Simulation summary

| Crystal | System | Method | Remark | Shift in the O K-edge absorption threshold with respect to the same atom without the defect [eV] | O K-edge XANES centroid shift (same atom, with defect minus without) [eV] |
|---|---|---|---|---|---|
| glassy InGaZnO$_4$ | O atom (neighbours Ga at 1.84 Å (which has 4 O), Ga at 1.84 Å (4 O), Zn at 2.03 Å (4 O); 3.77 Å from the defect) at an O vacancy (charge 0; the missing O was bonded to 1 In and 2 Ga; nearest metals Ga at 1.9 Å, In at 2.2 Å, Ga at 3.0 Å, In at 3.0 Å and Zn at 3.5 Å) | LAK with a full core hole on r²SCAN geometries | such values missed their lab check; a learned potential made the glass; includes a lasting rearrangement of the glass | -0.23 | -0.04 |